Within MVS, NaCd2InS4 (Amm2) is found to have a median energy of optical transitions of 6.910 eV.